* α-Al2O3 (space group R-3c), C on O's site next to interstitial Cu, charge +1, spin 1, about C1 symmetry, nucleus: O with 4 Al at 1.84 to 2.03 Å, 2.58 Å from the atom with the most spin: HSE Np↑ − Np↓ in the atom's PAW sphere 0.040 electrons
* monoclinic ZrO2 (space group P21/c), Ca on Zr's site next to N on O's site, charge +2, spin 1/2, on the O site with 3 Zr at a mean 2.09 Å, about C1 symmetry, nucleus: O with 1 N at 1.33 Å, 2 Zr at 2.22 to 2.49 Å and 1 Ca at 2.30 Å, 1.33 Å from the atom with the most spin: HSE Np↑ − Np↓ in the atom's PAW sphere 0.135 electrons
* hafnon (hafnium silicate), P_Si-Y_Hf, charge -1, spin 1/2, about C1 symmetry, nucleus: O with 1 P at 1.68 Å and 2 Hf at 2.11 to 2.18 Å, 1.68 Å from the atom with the most spin: HSE (remark: this charge is never the stable one) Np↑ − Np↓ in the atom's PAW sphere 0.119 electrons
* m-hafnium oxide, Ag_Hf, charge -2, spin 1/2, about C1 symmetry, nucleus: O with 2 Hf at 1.99 to 2.06 Å and 1 Ag at 2.06 Å, 2.06 Å from the atom with the most spin: HSE Np↑ − Np↓ in the atom's PAW sphere 0.117 electrons
* HfZrO4 (space group Pc), Al on Hf's site next to N on O's site, polar orthorhombic phase, Hf and Zr in alternate (001) planes, charge +1, spin 1/2, on the O site with 2 Hf and 1 Zr at a mean 2.11 Å, about C1 symmetry, nucleus: N with 1 O at 1.40 Å, 1 Al at 1.93 Å and 1 Zr at 2.36 Å, part of the defect and with the most spin: HSE Np↑ − Np↓ in the atom's PAW sphere 0.547 electrons
* aluminum nitride, Mo_Al, charge +1, spin 1, about C3v symmetry, nucleus: N with 3 Al at 1.91 Å and 1 Mo at 2.06 Å, 2.06 Å from the atom with the most spin: HSE Np↑ − Np↓ in the atom's PAW sphere 0.025 electrons
* β-Ga2O3 (space group C2/m), Ca on Ga's site, charge 0, spin 1/2, on the Ga site with 6 O at a mean 2.00 Å, about C1 symmetry, nucleus: O with 3 Ga at 1.86 to 1.95 Å, 2.77 Å from the atom with the most spin: HSE Np↑ − Np↓ in the atom's PAW sphere 0.034 electrons